* reaction Ru(C6H6)(tmm)* → Ru(CH2C(CH)CH2)(C6H6)* + H* on Ru(0001) precovered with 10.1 H per nm², 1.59 nm² cell, tmm: trimethylenemethane: harmonic transition-state theory on RPBE//rev-vdW-DF2 (remark: the search may have missed a lower arrangement of the layer; any barrier to entering the layer is left out; may be too fast, as any rise to the separated fragments isn't counted) common logarithm of the reaction probability per surface collision from the gas phase at 300 °C, layer blocking not included -10.4
* SiHCl2–H bond-breaking step SiH2Cl2* → SiHCl2* + H* on Si-terminated NiSi2(111) with 5.2 CH2CHCH2 nm⁻² preadsorbed, 1.15 nm² cell: harmonic transition-state theory on optB88-vdW//rev-vdW-DF2 (remark: the same calculation in rev-vdW-DF2 missed its lab check on clean surfaces' barriers; the layer has a lower arrangement that the search missed; the barrier may be too high, as the path starts above the reactants' lowest state; the surface itself rearranges; the layer rearranges into a higher form than its reference, and a lower one may exist; the search may have missed a lower arrangement of the layer) common logarithm of the reaction probability per surface collision from the gas phase at 300 °C, layer blocking not included -16.7
* reaction MoO2(acac)2* → MoO(acac)2* + O* on Mo(321) precovered with 5.4 CH3 per nm², 1.67 nm² cell, acac: acetylacetonate: harmonic transition-state theory on RPBE//rev-vdW-DF2 (remark: the barrier may be far too high, as the path may not begin at the reactant's lowest pose; the layer rearranges into a higher form than its reference, and a lower one may exist; the search may have missed a lower arrangement of the layer; may be too fast, as any rise to the separated fragments isn't counted) common logarithm of the reaction probability per surface collision from the gas phase at 300 °C, layer blocking not included -16.8
* the reaction Rh(EtCp)(chd)* → Rh(chd)* + (EtCp)* on Rh(111) precovered with 7.6 CO per nm², 1.57 nm² cell, chd: 1,3-cyclohexadiene: harmonic transition-state theory on rev-vdW-DF2 (remark: this method missed its lab check on clean surfaces' barriers; a lower path may have been missed; any barrier to entering the layer is left out; DFT didn't follow the whole path; may be too fast, as any rise to the separated fragments isn't counted) common logarithm of the reaction probability per surface collision from the gas phase at 300 °C, layer blocking not included 0.0
* reaction Si2Cl6* → 2 SiCl3* on Si-terminated IrSi(011) (axes b < a < c) precovered with 19.1 Ir per nm², 1.57 nm² cell: harmonic transition-state theory on rev-vdW-DF2 (remark: this method missed its lab check on clean surfaces' barriers; DFT didn't follow the whole path; the saddle is mainly another motion than the bond's breaking; may be too fast, as any rise to the separated fragments isn't counted) log10 of the reaction probability per gas-surface collision at 300 °C -3.5
* Si3H8* → SiH3SiHSiH3* + H* on Si-terminated C54-TiSi2(111) with 5.9 I/nm² preadsorbed, 1.36 nm² cell: harmonic transition-state theory on RPBE//rev-vdW-DF2 (remark: the layer has a lower arrangement that the search missed) common logarithm of the reaction probability per surface collision from the gas phase at 300 °C, layer blocking not included -24.8
* reaction Ir(C2H4)2(acac)* → Ir(C2H4)2* + acac* on Ir(211) precovered with 6.6 CH3 per nm², 1.82 nm² cell, acac: acetylacetonate: harmonic transition-state theory on rev-vdW-DF2 (remark: this method missed its lab check on clean surfaces' barriers; the barrier may be far too high, as the path may not begin at the reactant's lowest pose; any barrier to entering the layer is left out; DFT didn't follow the whole path; may be too fast, as any rise to the separated fragments isn't counted) common logarithm of the reaction probability per surface collision from the gas phase at 300 °C, layer blocking not included -8.7
* reaction Ru(C6H6)(chd)* → Ru(cyclo[CH2CHCHCHCHCH])(C6H6)* + H* on Al-terminated RuAl(100) precovered with 22.3 Ru per nm², 1.61 nm² cell, chd: 1,3-cyclohexadiene: harmonic transition-state theory on optB88-vdW//rev-vdW-DF2 (remark: the same calculation in rev-vdW-DF2 missed its lab check on clean surfaces' barriers; the barrier may be far too high, as the path may not begin at the reactant's lowest pose; the saddle has no imaginary mode on a rigid slab; the program warned about an electronic state; the search may have missed a lower arrangement of the layer; DFT didn't follow the whole path; may be too fast, as any rise to the separated fragments isn't counted) log10 of the reaction probability per gas-surface collision at 300 °C 0.0
* decomposition of Al(CH3)2Cl* to Al(CH3)2* + Cl* on the Al/Ir termination of IrAl(110) in the presence of preadsorbed aluminum (3.9 atoms/nm²), 1.02 nm² cell: harmonic transition-state theory on r²SCAN+rVV10//rev-vdW-DF2 (remark: the same calculation in rev-vdW-DF2 missed its lab check on clean surfaces' barriers; may be too fast, as any rise to the separated fragments isn't counted) log10 of the reaction probability per gas-surface collision at 300 °C 0.0
* reaction SiH3N(CH3)2* → N(CH3)2* + SiH3* on Si-terminated CoSi2(111) precovered with 3.4 acac per nm², 1.49 nm² cell, acac: acetylacetonate: harmonic transition-state theory on optB88-vdW//rev-vdW-DF2 (remark: the same calculation in rev-vdW-DF2 missed its lab check on clean surfaces' barriers; the layer has a lower arrangement that the search missed; the surface itself rearranges; counts from the reactant's rearranged layer; the top may be too high, as its layer is in a higher form than the reactant's; may be too fast, as any rise to the separated fragments isn't counted) common logarithm of the reaction probability per surface collision from the gas phase at 300 °C, layer blocking not included -18.6
* bond scission step SiH2I2* → SiHI2* + H* on the Co/Si-terminated (100) facet of CoSi at an initial coverage of 8.5 Cl* per nm², 1.17 nm² cell: harmonic transition-state theory on r²SCAN+rVV10//rev-vdW-DF2 (remark: the same calculation in rev-vdW-DF2 missed its lab check on clean surfaces' barriers; the layer rearranges into a higher form than its reference, and a lower one may exist; the slab's lower magnetic state isn't used) common logarithm of the reaction probability per surface collision from the gas phase at 300 °C, layer blocking not included -14.8
* reaction Al(C2H5)3* → Al(C2H5)2* + C2H5* on Al-terminated γ-TiAl(110) precovered with 8.8 CH3 per nm², 1.37 nm² cell: harmonic transition-state theory on optB88-vdW//rev-vdW-DF2 (remark: the same calculation in rev-vdW-DF2 missed its lab check on clean surfaces' barriers; the layer has a lower arrangement that the search missed; the surface itself rearranges; the search may have missed a lower arrangement of the layer; may include a further rebuilding of the surface; the layer is metastable; may be too fast, as any rise to the separated fragments isn't counted) common logarithm of the reaction probability per surface collision from the gas phase at 300 °C, layer blocking not included -15.8
* the reaction TaI5* → TaI4* + I* on Al-terminated Al3Ta(110) precovered with 3.6 CH3CH(CH2)CH3 per nm², 1.4 nm² cell: harmonic transition-state theory on rev-vdW-DF2 (remark: this method missed its lab check on clean surfaces' barriers; the layer rearranges into a higher form than its reference, and a lower one may exist; any barrier to entering the layer is left out; may be too fast, as any rise to the separated fragments isn't counted) common logarithm of the reaction probability per surface collision from the gas phase at 300 °C, layer blocking not included -1.1
* Ni(PF3)4* → Ni(PF3)3* + PF3* on CH3-precovered (3.9 nm⁻²) Ni/Si-terminated NiSi(111), 1.54 nm² cell: harmonic transition-state theory on RPBE//rev-vdW-DF2 (remark: the barrier may be too high, as the path starts above the reactants' lowest state; may be too fast, as any rise to the separated fragments isn't counted) common logarithm of the reaction probability per surface collision from the gas phase at 300 °C, layer blocking not included -30.4
* the reaction Sc(Me-amd)Cp2* → Sc(Me-amd)(Cp)* + (Cp)* on Al/Sc-terminated Al3Sc(111) precovered with 10.3 Sc per nm², 2.03 nm² cell, Me-amd: N,N'-dimethylacetamidinate: harmonic transition-state theory on optB88-vdW//rev-vdW-DF2 (remark: the same calculation in rev-vdW-DF2 missed its lab check on clean surfaces' barriers; the path may rise further; only an estimate, as no saddle converged; may be too fast, as any rise to the separated fragments isn't counted) log10 of the reaction probability per gas-surface collision at 300 °C 0.0
* AlCl3* → AlCl2* + Cl* on Rh-precovered Al/Rh-terminated RhAl(110) (15.8 Rh/nm²), 1.01 nm² cell: harmonic transition-state theory on optB88-vdW//rev-vdW-DF2 (remark: the same calculation in rev-vdW-DF2 missed its lab check on clean surfaces' barriers; may be too fast, as any rise to the separated fragments isn't counted) log10 of the reaction probability per gas-surface collision at 300 °C 0.0